| formula | symmetry | theory | remark | total energy with respect to the P-62m configuration with 0% unlike-atom pairs [meV/atom] |
|---|---|---|---|---|
| intermetallic MnGa2Al6 | P-6, hexagonal | HISS | doubtful: it includes the strain energy of another functional's geometry | 74.13 |